Simulation summary

With r2SCAN+D4, we obtain for sulfur on the iodine site (site 1 of 2) in 4H-CdI2 (P63mc) (on 1 of 16 sublattice sites) (remark: doubtful: it includes the strain energy of another functional's geometry) a substitutional energy of 1.99 eV. With PBEsol+D3(BJ), we obtain for silicon on the arsenic site (site 3 of 8) in As4P (Cm) (on 1 of 24 sublattice sites) (remark: doubtful: it includes the strain energy of another functional's geometry) a substitutional energy of 0.05 eV. With SevenNet-l3i5 (machine-learned potential), we obtain for vanadium on the manganese site (next to 4 Fe and 4 Mn) in Mn3Fe3Co2 intermetallic (P-4m2) (on 1 of 12 sublattice sites) a substitutional energy of -0.31 eV. Calculations on S substituting for Se in PdSe2 (Pa-3) (1 in 16) with r²SCAN yield a substitutional energy of 0.11 eV. With PET-OMAD-S (machine-learned potential), we obtain for zinc on the antimony site (site 2 of 2) in GeBi2Sb2Te7 (P3m1) (on 1 of 6 sublattice sites) (remark: doubtful: it includes the strain energy of another functional's geometry) a substitutional energy of 0.04 eV. Calculations on boron on the aluminum site (next to 4 Ag and 8 Al) in Ag3Al4 intermetallic (I4/mmm) (on 1 of 20 sublattice sites) with LDA (remark: doubtful: it includes the strain energy of another functional's geometry) yield a substitutional energy of 2.00 eV. With PET-OMat-S (machine-learned potential), we obtain for calcium on the sodium site (site 2 of 3) in Na2TaO3 (sodium tantalum oxide) (C2/m) (on 1 of 12 sublattice sites) a substitutional energy of -0.43 eV. Calculations on phosphorus on the selenium site in zinc-blende CdSe (on 1 of 16 sublattice sites) with LDA yield a substitutional energy of 1.87 eV. With r2SCAN+rVV10, we obtain for iodine on the sulfur site (next to 3 Mo) in TiMoS4 (titanium molybdenum sulfide) (P-6m2) (on 1 of 16 sublattice sites) (remark: doubtful: it includes the strain energy of another functional's geometry) a substitutional energy of 1.36 eV. Calculations on Ga substituting for Si (site 1 of 4) in Si6C5Ge (Pmm2) (1 in 24) with PBEsol yield a substitutional energy of 0.68 eV. Calculations on antimony on the selenium site in Mg4P2Se (P4/mmm) (on 1 of 4 sublattice sites) with PBE (remark: doubtful: it includes the strain energy of another functional's geometry) yield a substitutional energy of 2.89 eV. With PET-OMat-S (machine-learned potential), we obtain for germanium on the arsenic site in zinc-blende GaAs (on 1 of 16 sublattice sites) a substitutional energy of 0.91 eV. With SevenNet-l3i5 (machine-learned potential), we obtain for phosphorus on the oxygen site in MgO (magnesium oxide) (I4/mmm) (biaxial ε∥ = -1.2% on (001), doping level 1/16) a substitutional energy of 7.88 eV. With PBEsol, we obtain for gallium on the silicon site (site 3 of 6) in Si6CGe5 (Cm) (on 1 of 18 sublattice sites) (remark: doubtful: it includes the strain energy of another functional's geometry) a substitutional energy of 0.09 eV. With PW91, we obtain for oxygen on the nitrogen site (next to 3 Sc and 3 Y) in YScAlN3 (yttrium scandium aluminum nitride) (P3m1) (on 1 of 12 sublattice sites) (remark: doubtful: it includes the strain energy of another functional's geometry) a substitutional energy of -2.90 eV. With MACE-MPA-0+D3(BJ) (machine-learned potential), we obtain for palladium on the iridium site in IrSi (iridium silicide) (P213) (on 1 of 16 sublattice sites) a substitutional energy of 0.33 eV. With r²SCAN, we obtain for Ga substituting for Si (5-fold site) in LaRhSi3 (I4mm) (1 in 15) a substitutional energy of 0.02 eV. With LDA, we obtain for S substituting for Se in MgSe2O5 (Pbcn) (1 in 8) (remark: doubtful: it includes the strain energy of another functional's geometry) a substitutional energy of -1.45 eV. With PBE, we obtain for a substitutional aluminum dopant in Fe (I4/mmm) (on 1 of 32 sublattice sites) a substitutional energy of -0.68 eV. With PBEsol, we obtain for bismuth on the tantalum site in TaMoSe4 (tantalum molybdenum selenide) (P-6m2) (on 1 of 4 sublattice sites) (remark: doubtful: it includes the strain energy of another functional's geometry) a substitutional energy of 4.09 eV. With MACE-MPA-0 (machine-learned potential), we obtain for Sb substituting for Te (site 3 of 4) in WMoTe4 (P-3m1) (1 in 24) (remark: doubtful: it includes the strain energy of another functional's geometry) a substitutional energy of 1.10 eV. With rev-vdW-DF2, we obtain for antimony on the selenium site in NbMoS2Se2 (P-6m2) (on 1 of 8 sublattice sites) (remark: doubtful: it includes the strain energy of another functional's geometry) a substitutional energy of 1.34 eV. Calculations on P substituting for O (site 4 of 6) in CdZn5O6 (P3m1) (1 in 24) with SevenNet-0 (machine-learned potential) yield a substitutional energy of 3.91 eV. With MACE-MPA-0 (machine-learned potential), we obtain for Sn substituting for In (site 2 of 2) in InB2N3 (P3m1) (1 in 8) a substitutional energy of 0.14 eV. Calculations on platinum on the osmium site in LuOs3B2 (lutetium osmium boride) (P6/mmm) (on 1 of 18 sublattice sites) with PBEsol yield a substitutional energy of -0.77 eV. Calculations on zinc on the antimony site (site 5 of 5) in BiSb5Se3Te6 (P1) (on 1 of 10 sublattice sites) with LDA yield a substitutional energy of 0.30 eV. With r²SCAN, we obtain for tungsten on the hafnium site in HfZrC (hafnium zirconium carbide) (Pmn21) (on 1 of 8 sublattice sites) a substitutional energy of 0.89 eV. Calculations on P substituting for C (site 1 of 2) in Si4C3Ge (I-42m) (1 in 12) with PBE (remark: doubtful) yield a substitutional energy of -0.24 eV. With SevenNet-0 (machine-learned potential), we obtain for Sn substituting for Al (site 3 of 3) in TiTaAl6 (Cmmm) (1 in 24) a substitutional energy of 0.83 eV. With PBE, we obtain for antimony on the magnesium site in MgZn2O3 (magnesium zinc oxide) (P-3m1) (biaxial ε∥ = +3% in (0001) ({111} in cubic indices), 1/4 substitution) (remark: doubtful: it includes the strain energy of another functional's geometry) a substitutional energy of 6.48 eV. Calculations on Ga substituting for Al (site 2 of 3) in MoAl5 (P6322) (1 in 30) with PET-OMAD-S (machine-learned potential) yield a substitutional energy of 0.36 eV. Calculations on Bi substituting for Zn in LaZnPO (P4/nmm) (under -2.4% of biaxial strain in the (001) plane (on the ordered crystal's own axes), 1 in 8) with LAK (remark: doubtful: it includes the strain energy of another functional's geometry) yield a substitutional energy of 5.17 eV.